ordered Ga$_{0.25}$Al$_{0.75}$P (space group P-43m), Er on the Al site (Er$_{\mathrm{Al}}$), an ordered alloy / r²SCAN / Q$_{Bader}$(Er), q = 0 1.75 e
initially bare monoclinic HfO2(-111), then modified (O replaced by 2 Br: 0.8 per nm²), recoil ejection of Br from the surface, kick along the outward normal to the Br atom, which has 2 Br-Hf bonds to the surface and lies 0.20 Å below the highest atom, 1.31 nm² cell at 0 K, one trajectory after a recoil of 5.881 eV / r2SCAN molecular dynamics (remark: the fragment may still share charge with the slab where its flight was stopped) / potential energy gained by the system at time 129.37 fs 4.17 eV
O_i in a-In-Ga-Zn-O (In:Ga:Zn = 3:1:1), Fermi level at the conduction band minimum, against ½O2 / HISS (remark: a learned potential made the glass; not checked against measurements, and a related check on crystals missed) / σ of the defect formation energy E^f over all sampled sites for q = 0 0.22 eV / σ of the defect formation energy E^f over all sampled sites for q = -2 0.46 eV
non-polar orthorhombic (Pbcn) HfO2 with Y on 6.25% of the cation sites and compensating vacancies on 1.56% of the O sites, with the dopants filling adjacent cation planes in turn, normal to the polar phase's b axis, stress-free, Hf30Y2O63 cell / HSE06 on r2SCAN+rVV10 geometries (remark: not checked against measurements) / theoretical VBM–CBM gap (counting any defect levels) 5.2 eV
C$_{2}$H$_{2}$ on clean C54-TiSi$_{2}$(001), coverage 0.64 per nm², intact / RPBE (remark: not checked against measurements; the thin slab distorts; the surface is metastable, as it has a lower form) / electronic adsorption energy ΔE$_{ads}$, exothermic negative -2.47 eV
reaction Ta(N(CH3)2)2* → Ta(N(CH3)2)* + N(CH3)2* on Al-terminated Al3Ta(110) / RPBE//rev-vdW-DF2 (remark: this method puts whole depositions too far uphill) / reaction energy relative to isolated adsorbed species, without coadsorbate interactions -0.14 eV
added fluorine atom in amorphous Mo$_{2}$C, mean over cells, without zero-point energy / PBEsol on rescaled r2SCAN geometries (remark: not checked against measurements; a most stable site has a host atom moved to another place, and a lower one may have been missed; an unconverged hop may be higher; a site's energy may be too low, if the glass itself settled; for H in metallic glasses such barriers are mostly above the measured ones; a learned potential made the glass) / activation energy for diffusion 2.12 eV
the reaction HCOOH* + F* → HCOO* + HF* on Mo(110) precovered with 7.1 F per nm², 1.12 nm² cell / optB88-vdW//rev-vdW-DF2 (remark: the same calculation in rev-vdW-DF2 missed its lab check on clean surfaces' barriers; the layer rearranges into a higher form than its reference, and a lower one may exist; an adsorbed state may be short-lived) / reverse barrier referenced to the products adsorbed separately 0.06 eV
bare Cu(111), C atom (bonded to 3 H and C) of intact adsorbed EtCOOH, coverage 1.14 per nm² / r2SCAN on r2SCAN+rVV10 geometries (remark: the hole is probably overscreened in this small cell; a charge-transfer final state, so the main line may lie higher) / Bader charge on core-ionised C, counting the hole's positive charge -1.15 e / adsorbate's uptake of Bader electrons in response to core ionisation (overstates the charge transfer) 0.49
gas-phase reaction RhF3 + SiH4 → RhHF2 + SiH3F / ωB97M-V (remark: not checked against measurements; the reactants first form a complex; oxidative addition wasn't searched) / single-step enthalpy of the transition state relative to separated reactants at 298 K -58.3 kJ mol⁻¹ / Gibbs free energy of activation at 298 K and 1 bar (one step, relative to separated reactants) -15 kJ mol⁻¹ / Gibbs free energy of activation at 500 K and 1 bar (one step, relative to separated reactants) 15 kJ mol⁻¹ / Gibbs free energy of activation at 700 K and 1 bar (one step, relative to separated reactants) 45 kJ mol⁻¹ / S(TS) − ΣS(separated reactants) at 298 K and 1 bar, one step -146 J/(mol K)
a-In$_{2}$O$_{3}$, mean spectrum of 8 random O atoms, defect-free, quenched sample 2, 1 eV broadening, energy scale calibrated to ZnO's measured peak / LAK with a full core hole on r2SCAN geometries (remark: such values missed their lab check; a learned potential made the glass) / onset energy of the oxygen K-edge NEXAFS spectrum at the 0.25 Mb level 531.26 eV / center of mass of the O K-edge XAS spectrum between 528 and 548 eV 538.24 eV / O K-edge XAS peak position (1st of 2 peaks) 533.2 eV / O K-edge NEXAFS peak energy (2nd peak out of 2) 537.5 eV
amorphous phase of In-Ga-Zn-O with 2:2:1 cation stoichiometry, O atom (bonded to 2 In and 1 Ga at 1.85 to 2.16 Å), defect-free, quenched sample 7 / r2SCAN with semicore states (remark: such values missed their lab check; a learned potential made the glass) / ¹⁷O C_Q 4.20 MHz
gaseous BMe2(OEt), name: ethoxydimethylborane / ωB97M-V without VV10//ωB97X-D3(BJ) (remark: not checked against measurements) / average static electronic dipole polarizability 10.5 Å3
Al_3 cluster adsorbed on W(110), lowest form found, unreacted with the surface / r2SCAN+rVV10 (remark: this method missed its lab check) / energy per atom to break the cluster up completely into isolated adatoms on the surface 0.25 eV / adatom detachment energy (one atom, final state an isolated adatom) 0.39 eV / energy per metal atom referenced to the bulk phase of the metal -0.80 eV / E$_{b}$/n relative to isolated gas-phase atoms (positive = bound) 4.53 eV
SiF$_{4}$ adsorbed on monolayer MoS$_{2}$ (freestanding), coverage 0.72 per nm², intact / rev-vdW-DF2//r2SCAN+rVV10 (remark: not checked against measurements) / electronic adsorption energy ΔE$_{ads}$, exothermic negative -0.20 eV
B11 AgZr (space group P4/nmm), r2SCAN structure / HSE06 / ballistic conductance per unit area across the (001) plane 0.433 ×10¹⁵ S/m² / ballistic conductance per unit area across the (100) plane 0.583 ×10¹⁵ S/m² / ballistic conductance per unit area across the (110) plane 0.557 ×10¹⁵ S/m² / ballistic conductance per unit area across the (101) plane 0.563 ×10¹⁵ S/m² / ballistic conductance per unit area across the (111) plane 0.554 ×10¹⁵ S/m²